Mo2SSe2Te (R3m, no. 160), 1 + 1 superlattice by PET-MAD-S 1.6+D3(BJ) (machine-learned potential) -> modulus of rigidity (Hill average) 27.45 GPa, isotropic Young's modulus in the Voigt–Reuss–Hill (VRH) scheme 67.32 GPa, stiffness matrix element C11 159.4 GPa, stiffness matrix element C12 25.87 GPa, stiffness matrix element C13 8.77 GPa, stiffness matrix element C33 41.47 GPa
BaNiPdAs2 (P2/m), 2 + 2 superlattice by PET-OMat-S (machine-learned potential) -> cell volume per atom 21.7 A^3/atom
HfZrO4 (Pca21), 2 + 2 superlattice by HSE06@PBE -> calculated energy band gap 6.06 eV
AlAs2B4InP4 (P-4m2, no. 115), 1 + 1 superlattice by DFT (PBEsol) (remark: doubtful: the gap is so narrow that the bands may be crossed or inverted) -> calculated energy band gap 0.08 eV
ordered Sn0.5Si0.5O2 (P-421m, no. 113) by SCAN (remark: doubtful: it includes the strain energy of another functional's geometry) -> enthalpy of formation -2.30 eV per atom
SbScTe3, two-dimensional (2D) nanosheet by r²SCAN+D3(BJ) -> cell parameter a 4.207 Å, average nearest-neighbor distance 2.934 Å, z_max − z_min of the atomic positions 7.097 Å
AlC2InTi6 (Pmma, no. 51), 2 + 2 superlattice by DFT (LDA) (remark: doubtful: it includes the strain energy of another functional's geometry) -> enthalpy of formation -0.65 eV per atom
BiSbTe3, two-dimensional (2D) nanosheet, two layers, parallel, Te over Te by hybrid DFT (HSE06) (remark: doubtful) -> E_vac − E_VBM 5.10 eV
MnCoAs4 (P2/m) by SevenNet-0 (machine-learned potential) -> enthalpy of formation -0.33 eV per atom
Cd3S2SeTeZn (Pm, no. 6), 1 + 1 superlattice by DFT (PBE) -> cell volume per atom 27.8 A^3/atom
cubic O3SrTi (Pm-3m, no. 221) by hybrid DFT (HSE06) -> calculated energy band gap 3.24 eV [lab value: band gap 3.2 eV (298 K)]
LaPd2Sb2 (P4/nmm, no. 129) by DFT (r2SCAN) (remark: doubtful: it includes the strain energy of another functional's geometry) -> enthalpy of formation -0.97 eV per atom
Br3Cs2I3V2 (P-6m2, no. 187), 1 + 1 superlattice by LDA+U -> magnetic moment per atom 0.60 μ_B/atom
InGaAlAs3 (Pm), 1 + 1 superlattice by PET-OMat-S (machine-learned potential) -> enthalpy of formation -0.33 eV per atom
AgCuPdSn (Pm, no. 6) by PET-OMat-S (machine-learned potential) -> cell volume per atom 16.7 A^3/atom
Co3Ni3Ru2 (P-4m2, no. 115) by DFT (PBE) -> enthalpy of formation 0.14 eV per atom